Simulation summary

With r2SCAN, we obtain for Ru2Si on BeTe(110) an interface energy of 0.88 J/m².
Calculations on a Zr2Pd/3C-SiC(110) Schottky contact with r2SCAN yield an interface energy of 1.37 J/m².
With r2SCAN, we obtain for a Zr3Cu4Si2/β-Ga2O3(100) Schottky contact an interface energy of -2.58 J/m².
With r2SCAN, we obtain for a Zr2Rh/6H-SiC(000-1) Schottky contact an interface energy of 0.90 J/m².
Calculations on a HfGe2/Ga2AsSb(001) Schottky contact with r2SCAN yield an interface energy of -0.02 J/m².
With r2SCAN, we obtain for a NbB/GaN(10-10) Schottky contact an interface energy of 1.93 J/m².
Calculations on a ZrSi/Si(100) Schottky contact, with Ca segregation with r2SCAN yield an interface energy of 1.32 J/m².
With r2SCAN, we obtain for Ni5Ga3 on ZnTe(001) an interface energy of 1.16 J/m².